Simulation summary

According to r²SCAN, the (110) surface of Ti2MoAu (space group Fm-3m) (6.7 Å film) has a workfunction of 4.44 eV.